DFT results

Task: estimate the r2SCAN result for V_Si near the interface of SiO₂ on the polar faces of 4H-SiC, model 3 (4H-SiC(0001) Si face against SiO₂, interface 1, 5.8 Å into the 4H-SiC, 4 C nearest neighbours) (remark: one site in one model; one charge is only metastable; the same calculation in HSE06 missed its lab check).
Answer: thermodynamic charge-state transition energy (-3/-4) measured from the valence band top of 4H-SiC 3.03 eV